DFT results

formula	space group	system	method	remark	electron affinity [eV]
ordered In0.5Ga0.5N	P3m1	(11-20)-oriented surface, 10.1 Å film	HSE06@PBE	-	4.4
3R-MoSSe	-	atomically thin sheet, 1 layer	WC	doubtful	3.8
InAgI4	P2/m	atomically thin sheet, 2 layers	PBE+D3(BJ)	-	4.9
BiSbTe3	P2/m	atomically thin sheet, 2 layers	PBEsol+D3	-	4.4